{"compound": "cubic Y2O3", "space_group": "Ia-3", "system": "Fe on Y's site, on the Y site with 6 O neighbours at a mean 2.28 Å, net spin 4 μB at charge +1 and 5 μB at charge 0", "method": "DFT-r2SCAN", "remark": "such values missed their lab check", "effective phonon energy (charge +1, along the +1/0 configuration coordinate) [meV]": 38, "relaxation energy (charge 0, from the geometry of charge +1) [eV]": 1.31, "Huang Rhys factor (charge 0, from the geometry of charge +1)": 34, "effective phonon energy (charge 0, along the +1/0 configuration coordinate) [meV]": 34, "emission width at 0 K (electron capture at charge +1) [eV]": 0.61}
{"compound": "wurtzite GaN", "system": "Mg atom occupying a Ga lattice site complexed with a Be atom occupying a Ga lattice site, total magnetic moment 1 μB for q = +1 and 0 μB for q = 0", "method": "DFT-r2SCAN", "remark": "one charge is never the lowest (negative U); the spin is unsure; one charge would lose its carrier to a band; such values missed their lab check", "effective phonon energy (charge +1, along the +1/0 configuration coordinate) [meV]": 48, "relaxation energy (charge 0, from the geometry of charge +1) [eV]": 1.05, "Huang Rhys factor (charge 0, from the geometry of charge +1)": 24, "effective phonon energy (charge 0, along the +1/0 configuration coordinate) [meV]": 41, "emission width at 0 K (electron capture at charge +1) [eV]": 0.56}
{"compound": "alpha-quartz SiO2", "space_group": "No. 154", "system": "interstitial F atom, M_tot = 0 μ_B at q = +1, M_tot = 1 μ_B at q = 0, metastable state at q = +1", "method": "DFT-r2SCAN", "remark": "the same atoms are lower as another defect; one vibration describes it poorly; one charge would lose its carrier to a band; such values missed their lab check", "effective phonon energy (charge +1, along the +1/0 configuration coordinate) [meV]": 29, "Huang Rhys factor (charge 0, from the geometry of charge +1)": 170, "effective phonon energy (charge 0, along the +1/0 configuration coordinate) [meV]": 29, "emission width at 0 K (electron capture at charge +1) [eV]": 0.91}
{"compound": "tetragonal SrTiO3", "space_group": "No. 140", "system": "Al atom occupying a Ti lattice site, total magnetic moment 2 μB for q = +1 and 1 μB for q = 0", "method": "DFT-HSE06", "remark": "one charge is never the lowest (negative U); depends on the cell's size; may include a distortion of the host itself; such values missed their lab check", "effective phonon energy (charge +1, along the +1/0 configuration coordinate) [meV]": 27, "relaxation energy (charge 0, from the geometry of charge +1) [eV]": 1.31, "Huang Rhys factor (charge 0, from the geometry of charge +1)": 35, "effective phonon energy (charge 0, along the +1/0 configuration coordinate) [meV]": 32, "emission width at 0 K (electron capture at charge +1) [eV]": 0.52}
{"compound": "beta-Si3N4", "space_group": "P63/m", "system": "Mg on Si's site next to Ti on Si's site, net spin 1 μB at charge +1 and 0 μB at charge 0", "method": "HISS", "remark": "such values missed their lab check", "effective phonon energy (charge +1, along the +1/0 configuration coordinate) [meV]": 64, "relaxation energy (charge 0, from the geometry of charge +1) [eV]": 1.02, "Huang Rhys factor (charge 0, from the geometry of charge +1)": 13, "effective phonon energy (charge 0, along the +1/0 configuration coordinate) [meV]": 72, "emission width at 0 K (electron capture at charge +1) [eV]": 0.68}
{"compound": "baddeleyite-type HfO2", "system": "interstitial Li atom complexed with a Sr atom occupying a Hf lattice site, total magnetic moment 0 μB for q = +1 and 1 μB for q = 0", "method": "DD-r²SCAN", "remark": "one charge is never the lowest (negative U); one vibration describes it poorly; such values missed their lab check", "effective phonon energy (charge +1, along the +1/0 configuration coordinate) [meV]": 62, "Huang Rhys factor (charge 0, from the geometry of charge +1)": 110, "effective phonon energy (charge 0, along the +1/0 configuration coordinate) [meV]": 41}
{"compound": "anatase (TiO2)", "system": "Cu atom occupying a Ti lattice site, total magnetic moment 3 μB for q = 0 and 2 μB for q = -1", "method": "DFT-r2SCAN", "remark": "the same atoms are lower as another defect; such values missed their lab check", "effective phonon energy (charge 0, along the 0/-1 configuration coordinate) [meV]": 32, "relaxation energy (charge -1, from the geometry of charge 0) [eV]": 0.91, "Huang Rhys factor (charge -1, from the geometry of charge 0)": 20, "effective phonon energy (charge -1, along the 0/-1 configuration coordinate) [meV]": 38, "emission width at 0 K (electron capture at charge 0) [eV]": 0.51}